First-principles data

Q: What does WC give for a neutral F vacancy in rhombohedral LaOF in R-3m (24-atom cell)?
A: The net spin magnetic moment per cell is 1 Bohr magnetons and the maximum atom-resolved spin moment is 0.166 Bohr magnetons.

Q: What does DFT-r2SCAN give for S_{N} (site 2 of 5) in ordered Ta0.6Nb0.4N in Amm2, No. 38 (doped with 20% sulfur)?
A: The a-axis length is 2.925 Å, the unit cell dimension b is 2.988 Å, the lattice parameter c is 26.96 Å, the ⟨d⟩ from the doped site to its 6 NNs is 2.496 Å and the relative change in mean atomic volume is 8.978 %.

Q: What does r2SCAN+D3(BJ) give for neutral V_{Hg} in Hg2ZnTe3 in C2, No. 5 (24-atom supercell, -2% in-plane biaxial strain, (100)-oriented in the ordered crystal's frame, pure-element reservoirs)?
A: The formation energy E_f is 1.30 eV.

Task: estimate the DFT (LDA) result for the (111) surface of vacancy-ordered double perovskite Cs2SnCl6 in Fm-3m (18.6 Å film).
Answer: electron affinity 4.71 eV